Computed values

## amorphous InGaZnO4 (cooled at 270 K/ps), O atom (bonded to 1 In, 1 Ga and 2 Zn at 1.87 to 2.39 Å), defect-free, quenched sample 2
r2SCAN with semicore states results
remark: such values missed their lab check; a learned potential made the glass
¹⁷O quadrupole coupling C_Q (eQV_zz/h): 1.77 MHz

## amorphous oxide of Ga and Zn in the atomic ratio 1:1, O atom (bonded to 2 Ga and 2 Zn at 1.85 to 2.46 Å), sample 1, generated by quenching, no defect introduced
LAK on r2SCAN geometries results
remark: such values missed their lab check; a learned potential made the glass
¹⁷O quadrupole coupling C_Q (eQV_zz/h): -2.78 MHz

## amorphous In2O3, O atom (bonded to 3 In; to 4 In without the defect; 2.82 Å from the defect) at an O vacancy holding one H (charge +1; as H on metal; the missing O was bonded to 3 In; nearest metals In at 2.0 Å, In at 2.2 Å, In at 2.5 Å, In at 3.2 Å and In at 3.7 Å)
LAK on r2SCAN geometries results
remark: such values missed their lab check; a learned potential made the glass
¹⁷O quadrupole coupling C_Q (eQV_zz/h): 4.46 MHz

## amorphous oxide of In and Ga in the atomic ratio 3:1, O atom (bonded to 2 In and 2 Ga at 1.88 to 2.44 Å), sample 1, generated by quenching, no defect introduced
LAK on r2SCAN geometries results
remark: such values missed their lab check; a learned potential made the glass
¹⁷O quadrupole coupling C_Q (eQV_zz/h): -2.13 MHz

## amorphous In-Ga-Zn oxide (In:Ga:Zn = 2:2:1), O atom (of a hydroxyl; neighbours Ga at 1.89 Å (which has 4 O), In at 2.17 Å (6 O); H at 0.994 Å; 0.99 Å from the defect) at interstitial H (charge +1; as a hydroxyl; nearest metals Ga at 2.4 Å, In at 2.5 Å, Ga at 2.7 Å, Ga at 2.8 Å and In at 3.2 Å)
LAK on r2SCAN geometries results
remark: such values missed their lab check; a learned potential made the glass; the sign means little, as η is near 1
¹⁷O quadrupole coupling C_Q (eQV_zz/h): -5.26 MHz
η (EFG): 0.92

## amorphous oxide of In and Ga in the atomic ratio 1:2, O atom (bonded to 1 In and 2 Ga; 3.96 Å from the defect) at an O vacancy holding one H (charge -1; as H on metal; the missing O was bonded to 2 In and 1 Ga; nearest metals Ga at 1.5 Å, In at 2.0 Å, In at 2.4 Å, Ga at 3.0 Å and Ga at 3.4 Å)
r2SCAN results
remark: such values missed their lab check; a learned potential made the glass; metals trap two of the electrons, and in HSE06 such forms are almost never as stable as charge +1
¹⁷O quadrupole coupling C_Q (eQV_zz/h): -5.34 MHz
η (EFG): 0.87

## amorphous In-Ga-Zn oxide (In:Ga:Zn = 1:1:2), O atom (bonded to 2 In and 2 Zn; 3.07 Å from the defect) at an O vacancy holding one H (charge +1; as H on metal; the missing O was bonded to 2 In and 2 Zn; nearest metals Zn at 1.9 Å, In at 2.1 Å, In at 2.5 Å, Zn at 3.0 Å and Ga at 3.4 Å)
HSE06 on r2SCAN geometries results
remark: such values missed their lab check; a learned potential made the glass
¹⁷O quadrupole coupling C_Q (eQV_zz/h): -2.44 MHz

## amorphous In-Ga-Zn-O (In:Ga:Zn = 3:1:1), O atom (bonded to 3 In at 2.07 to 2.13 Å), sample 1, generated by quenching, no defect introduced
r2SCAN with semicore states results
remark: such values missed their lab check; a learned potential made the glass
¹⁷O quadrupole coupling C_Q (eQV_zz/h): -3.63 MHz